the study of doping limits (r2SCAN, against HSE06's band edges) predicts that Ga₄SnSb₂Se [I-4] has a p-type Fermi-level pinning energy above the valence-band maximum of 0.23 eV and an E_CBM − E_pin for n-type doping of 0.30 eV.
the study of doping limits (r2SCAN, against HSE06's band edges) gives La₂GaN₃ [C2/c] a p-type Fermi-level pinning energy above the valence-band maximum of 0.96 eV.
the study of doping limits (r2SCAN, against HSE06's band edges) predicts that Cd₂ZnTe₂Se [Imm2] has a p-type Fermi-level pinning energy above the valence-band maximum of -0.43 eV, an E_CBM − E_pin for n-type doping of -0.38 eV and a larger of the n-type and p-type doping limits of -0.38 eV.
the study of doping limits (r2SCAN, against HSE06's band edges) predicts that CuZn2GaTe4 [I-4] has a p-type Fermi-level pinning energy above the valence-band maximum of 0.10 eV and an E_CBM − E_pin for n-type doping of 0.63 eV.
the study of doping limits (r2SCAN, against HSE06's band edges) gives 3C-SiC [F-43m] a p-type Fermi-level pinning energy above the valence-band maximum of -0.60 eV and an E_CBM − E_pin for n-type doping of -2.34 eV.
the study of doping limits (r2SCAN+rVV10, against HSE06's band edges) predicts that Cu₂CdSiTeSe₃ [Cm] has a p-type Fermi-level pinning energy above the valence-band maximum of 0.02 eV and an E_CBM − E_pin for n-type doping of 0.68 eV.
the study of doping limits (r2SCAN, against HSE06's band edges) gives BaZnO₂ [P3₁21] a p-type Fermi-level pinning energy above the valence-band maximum of 0.45 eV.
the study of doping limits (r2SCAN, against HSE06's band edges) gives Ca₃MoO₆ [P2₁/c] a p-type Fermi-level pinning energy above the valence-band maximum of 1.93 eV, an E_CBM − E_pin for n-type doping of -0.23 eV and a doping limit (lesser of n-type and p-type) of -0.23 eV.
the study of doping limits (r2SCAN+rVV10, against HSE06's band edges) gives Sn2O3 [P21/c] a p-type Fermi-level pinning energy above the valence-band maximum of 0.05 eV and an E_CBM − E_pin for n-type doping of -0.20 eV.
the study of doping limits (r2SCAN, against HSE06's band edges) predicts that BiBO₃ [P2₁/c] has a p-type Fermi-level pinning energy above the valence-band maximum of 0.76 eV.
the study of doping limits (r2SCAN, against HSE06's band edges) gives ZnBe₃Te₄ [I-42m] a p-type Fermi-level pinning energy above the valence-band maximum of -0.81 eV, an E_CBM − E_pin for n-type doping of 0.83 eV and a larger of the n-type and p-type doping limits of 0.83 eV.
the study of doping limits (r2SCAN, against HSE06's band edges) gives Cs2MgTe2 [Ibam] a p-type Fermi-level pinning energy above the valence-band maximum of -0.06 eV.
the study of doping limits (r2SCAN+rVV10, against HSE06's band edges) predicts that MgBe₂Te₃ [Cmc2₁] has a p-type Fermi-level pinning energy above the valence-band maximum of -0.45 eV and an E_CBM − E_pin for n-type doping of 1.05 eV.
the study of doping limits (r2SCAN, against HSE06's band edges) predicts that CuGePS [Pca2₁] has a p-type Fermi-level pinning energy above the valence-band maximum of -0.52 eV and an E_CBM − E_pin for n-type doping of 0.152 eV.
the study of doping limits (r2SCAN, against HSE06's band edges) predicts that CdBe4Te5 [I-4] has a p-type Fermi-level pinning energy above the valence-band maximum of -0.67 eV, an E_CBM − E_pin for n-type doping of 0.93 eV and a doping limit (lesser of n-type and p-type) of -0.67 eV.
the study of doping limits (r2SCAN, against HSE06's band edges) gives CaTeO₄ [Pbcn] a p-type Fermi-level pinning energy above the valence-band maximum of 1.60 eV.
the study of doping limits (r2SCAN+rVV10, against HSE06's band edges) gives CdAsP [C2] a p-type Fermi-level pinning energy above the valence-band maximum of 0.08 eV, an E_CBM − E_pin for n-type doping of -0.33 eV and a doping limit (lesser of n-type and p-type) of -0.33 eV.
the study of doping limits (r2SCAN, against HSE06's band edges) predicts that Zn₃Sb₂O₈ [C2/c] has a p-type Fermi-level pinning energy above the valence-band maximum of 1.76 eV and an E_CBM − E_pin for n-type doping of -0.99 eV.
the study of doping limits (r2SCAN, against HSE06's band edges) gives inverse perovskite Ba₃SiO a p-type Fermi-level pinning energy above the valence-band maximum of -0.03 eV.
the study of doping limits (r2SCAN, against HSE06's band edges) predicts that Na3Ga3Te2O12 [Ia-3d] has a p-type Fermi-level pinning energy above the valence-band maximum of 1.16 eV.
the study of doping limits (r2SCAN, against HSE06's band edges) predicts that Na₂Se₂O₇ [P-1] has a p-type Fermi-level pinning energy above the valence-band maximum of 1.25 eV.
the study of doping limits (r2SCAN+rVV10, against HSE06's band edges) gives Ga₂GeSe [I-42d] a p-type Fermi-level pinning energy above the valence-band maximum of 0.12 eV, an E_CBM − E_pin for n-type doping of 0.22 eV and a doping limit (lesser of n-type and p-type) of 0.12 eV.
the study of doping limits (r2SCAN+rVV10, against HSE06's band edges) gives ZnIn₂SnP₄ [I-4] a p-type Fermi-level pinning energy above the valence-band maximum of 0.33 eV and an E_CBM − E_pin for n-type doping of 0.227 eV.
the study of doping limits (r2SCAN+rVV10, against HSE06's band edges) predicts that Ba₃As₄ [Fdd2] has a p-type Fermi-level pinning energy above the valence-band maximum of -0.27 eV and an E_CBM − E_pin for n-type doping of -0.55 eV.
the study of doping limits (r2SCAN, against HSE06's band edges) gives NaAsTeO₆ [P-31c] a p-type Fermi-level pinning energy above the valence-band maximum of 2.16 eV.
the study of doping limits (r2SCAN, against HSE06's band edges) predicts that Ba₂La₂O₅ [Pnma] has a p-type Fermi-level pinning energy above the valence-band maximum of 1.06 eV.
the study of doping limits (r2SCAN, against HSE06's band edges) gives CaIn₂O₄ [Pnma] a p-type Fermi-level pinning energy above the valence-band maximum of 0.95 eV and an E_CBM − E_pin for n-type doping of -0.18 eV.
the study of doping limits (r2SCAN+rVV10, against HSE06's band edges) predicts that SrSn2O3 [Pcca] has a p-type Fermi-level pinning energy above the valence-band maximum of 0.41 eV.
the study of doping limits (r2SCAN+rVV10, against HSE06's band edges) predicts that ordered CdSn₀.₅Ge₀.₅P₂ [I-4] has a p-type Fermi-level pinning energy above the valence-band maximum of 0.15 eV and an E_CBM − E_pin for n-type doping of -0.05 eV.
the study of doping limits (r2SCAN, against HSE06's band edges) gives β-Li2TiO3 [C2/c] a p-type Fermi-level pinning energy above the valence-band maximum of 1.57 eV.
the study of doping limits (r2SCAN, against HSE06's band edges) gives ZnBeO2 [Pna21] a p-type Fermi-level pinning energy above the valence-band maximum of 0.59 eV.
the study of doping limits (r2SCAN+rVV10, against HSE06's band edges) gives Al₂SnTe [I-42d] a p-type Fermi-level pinning energy above the valence-band maximum of 0.27 eV and an E_CBM − E_pin for n-type doping of 0.41 eV.